Computed values

Q: What does r2SCAN shifted to the HSE06 gap with spin–orbit coupling give for CsInPo2 (I4/mcm, No. 140)?
A: The zero-frequency electronic refractive index is 2.92, the electronic contribution to the dielectric constant is 8.53, the refractive index n (λ = 589 nm) is 3.12, the birefringence in the long-wavelength limit is 0.465, the Δn(589 nm) is 0.833 and the energy at which direct absorption first reaches 1 per micrometre is 1.26 eV.

Task: estimate the r2SCAN+U result for ZnMn4F10 (zinc manganese fluoride) (R-3m, No. 166).
Answer: number of electrons in occupied 3d states per Zn atom 10, mean energy of the filled zinc 3d states measured from the valence band edge -4.42 eV, number of electrons in occupied 3d states per Mn atom 5.1, mean energy of the filled manganese 3d states measured from the valence band edge -1.41 eV, number of electrons in occupied 2p states per F atom 5.7 and mean energy of the filled fluorine 2p states measured from the valence band edge -3.95 eV